First-principles data

HfO2 in the tetragonal P42/nmc structure with Y replacing 6.25% of the cations, charge-balanced by vacancies on 1.56% of the O sites, coherent with the (001) plane of the polar phase at +1% biaxial strain, in its own most stable orientation, one SQS supercell (Hf30Y2O63) | r2SCAN+rVV10 (remark: this method missed its lab check; the tetragonal cell is distorted, and is tetragonal only on average) | energy relative to the polar orthorhombic Pca2_1 film: 38.2 meV per formula unit
antipolar Pbca-HfO2 with 6.25% of the host cations replaced by erbium and 1.56% of the oxygen sites left vacant to compensate, coherent with the (111) plane of the polar phase at -2% biaxial strain, in its own most stable orientation, one SQS supercell (Hf30Er2O63) | LDA (remark: not checked against measurements) | energy relative to the polar orthorhombic Pca2_1 film: -12.2 meV per formula unit
monoclinic Hf0.5Zr0.5O2 (P21/c) alloyed with La and Ta at 6.25% and 6.25% of the metal sites, respectively, coherent with the (001) plane of the polar phase at +2% biaxial strain, in its own most stable orientation, one SQS supercell (Hf14Zr14La2Ta2O64) | LDA (remark: not checked against measurements) | energy relative to the polar orthorhombic Pca2_1 film: -56.6 meV per formula unit
Hf0.5Zr0.5O2 in the tetragonal P42/nmc phase with 12.5% titanium substitution on the cation sublattice, coherent with the (111) plane of the polar phase at -2% biaxial strain, in its own most stable orientation, one SQS supercell (Hf14Zr14Ti4O64) | PBEsol (remark: the same calculation in r2SCAN+rVV10 missed its lab check; the tetragonal cell is distorted, and is tetragonal only on average) | energy relative to the polar orthorhombic Pca2_1 film: 1.3 meV per formula unit
polar orthorhombic (Pca21) HfO2 with La on 6.25% of the cation sites and compensating vacancies on 1.56% of the O sites, clamped to the polar phase's (001) plane at -1% biaxial strain, in its own lowest orientation, one quasi-random Hf30La2O63 cell | PBEsol (remark: not checked against measurements) | energy relative to the polar orthorhombic Pca2_1 film: 0.0 meV per formula unit
Pca2₁ ZrO2 with 6.25% Ga on cation sites, compensated by vacancies on 1.56% of O sites, coherent with the (001) plane of the polar phase at -2% biaxial strain, in its own most stable orientation, one SQS supercell (Zr30Ga2O63) | PBEsol (remark: not checked against measurements) | energy relative to the polar orthorhombic Pca2_1 film: -19.7 meV per formula unit
HfO2 in the tetragonal P42/nmc structure with Mg replacing 6.25% of the cations, charge-balanced by vacancies on 3.12% of the O sites, coherent with the (001) plane of the polar phase at -2% biaxial strain, in its own most stable orientation, one SQS supercell (Hf30Mg2O62) | r2SCAN (remark: the same calculation in r2SCAN+rVV10 missed its lab check; the tetragonal cell is distorted, and is tetragonal only on average) | energy relative to the polar orthorhombic Pca2_1 film: 7.3 meV per formula unit
antipolar orthorhombic (Pbca) ZrO2 with Lu on 6.25% of the cation sites and compensating vacancies on 1.56% of the O sites, clamped to the polar phase's (111) plane at 0% biaxial strain, in its own lowest orientation, one quasi-random Zr30Lu2O63 cell | PBEsol (remark: not checked against measurements) | energy relative to the polar orthorhombic Pca2_1 film: -7.4 meV per formula unit
polar orthorhombic (Pca21) ZrO2, clamped to the polar phase's (101) plane at 0% biaxial strain, in its own lowest orientation | PBEsol (remark: not checked against measurements) | energy relative to the polar orthorhombic Pca2_1 film: 0.0 meV per formula unit
titanium-doped HfO2, orthorhombic, space group Pbcn (No. 60), 6.25% cation-site doping, coherent with the (001) plane of the polar phase at +2% biaxial strain, in its own most stable orientation, one SQS supercell (Hf30Ti2O64) | r2SCAN+rVV10 (remark: not checked against measurements) | energy relative to the polar orthorhombic Pca2_1 film: 112.6 meV per formula unit
monoclinic (P21/c) ZrO2 with Y on 6.25% of the cation sites and Nb on 6.25% of the cation sites, clamped to the polar phase's (001) plane at +2% biaxial strain, in its own lowest orientation, one quasi-random Zr28Y2Nb2O64 cell | HSE06 on r2SCAN+rVV10 geometries (remark: not checked against measurements) | energy relative to the polar orthorhombic Pca2_1 film: -90.4 meV per formula unit
tetragonal (P42/nmc) Hf0.5Zr0.5O2 with Mg on 6.25% of the cation sites and compensating vacancies on 3.12% of the O sites, clamped to the polar phase's (111) plane at 0% biaxial strain, in its own lowest orientation, one quasi-random Hf15Zr15Mg2O62 cell | LDA (remark: the same calculation in r2SCAN+rVV10 missed its lab check; the tetragonal cell is distorted, and is tetragonal only on average) | energy relative to the polar orthorhombic Pca2_1 film: -10.2 meV per formula unit
HfO2 in the tetragonal P42/nmc structure with Y replacing 12.5% of the cations, charge-balanced by vacancies on 3.12% of the O sites, coherent with the (111) plane of the polar phase at +2% biaxial strain, in its own most stable orientation, one SQS supercell (Hf28Y4O62) | LDA (remark: the same calculation in r2SCAN+rVV10 missed its lab check; the tetragonal cell is distorted, and is tetragonal only on average) | energy relative to the polar orthorhombic Pca2_1 film: -19.0 meV per formula unit
antipolar Pbca-Hf0.5Zr0.5O2 with 12.5% of the host cations replaced by scandium and 3.12% of the oxygen sites left vacant to compensate, coherent with the (111) plane of the polar phase at 0% biaxial strain, in its own most stable orientation, one SQS supercell (Hf14Zr14Sc4O62) | LDA (remark: not checked against measurements) | energy relative to the polar orthorhombic Pca2_1 film: -5.5 meV per formula unit
HfO2 in the tetragonal P42/nmc phase with 6.25% tin substitution on the cation sublattice, coherent with the (001) plane of the polar phase at 0% biaxial strain, in its own most stable orientation, one SQS supercell (Hf30Sn2O64) | LDA (remark: the same calculation in r2SCAN+rVV10 missed its lab check; the tetragonal cell is distorted, and is tetragonal only on average) | energy relative to the polar orthorhombic Pca2_1 film: 69.2 meV per formula unit
polar orthorhombic (Pca21) HfO2 with La on 6.25% of the cation sites and Ta on 6.25% of the cation sites, clamped to the polar phase's (001) plane at -2% biaxial strain, in its own lowest orientation, one quasi-random Hf28La2Ta2O64 cell | r2SCAN+rVV10 (remark: not checked against measurements) | energy relative to the polar orthorhombic Pca2_1 film: -23.0 meV per formula unit
tetragonal (P42/nmc) ZrO2 with Sc on 12.5% of the cation sites and compensating vacancies on 3.12% of the O sites, clamped to the polar phase's (111) plane at 0% biaxial strain, in its own lowest orientation, one quasi-random Zr28Sc4O62 cell | r2SCAN+rVV10 (remark: this method missed its lab check; the polar phase is strongly distorted) | energy relative to the polar orthorhombic Pca2_1 film: -10.9 meV per formula unit
tetragonal ZrO2 (P42/nmc) whose O sites are 1.56% vacant, uncompensated, epitaxially constrained to the polar phase's -2% biaxially strained (111) plane, in its own most stable orientation, Zr32O63 cell | r2SCAN (remark: the same calculation in r2SCAN+rVV10 missed its lab check) | energy relative to the polar orthorhombic Pca2_1 film: 6.8 meV per formula unit
HfO2 in the tetragonal P42/nmc structure with Gd replacing 12.5% of the cations, charge-balanced by vacancies on 3.12% of the O sites, coherent with the (111) plane of the polar phase at +2% biaxial strain, in its own most stable orientation, one SQS supercell (Hf28Gd4O62) | r2SCAN (remark: the same calculation in r2SCAN+rVV10 missed its lab check; the tetragonal cell is distorted, and is tetragonal only on average) | energy relative to the polar orthorhombic Pca2_1 film: -13.3 meV per formula unit
antipolar Pbca-ZrO2 with 6.25% of the host cations replaced by strontium and 3.12% of the oxygen sites left vacant to compensate, coherent with the (001) plane of the polar phase at 0% biaxial strain, in its own most stable orientation, one SQS supercell (Zr30Sr2O62) | r2SCAN+rVV10 (remark: not checked against measurements) | energy relative to the polar orthorhombic Pca2_1 film: -23.0 meV per formula unit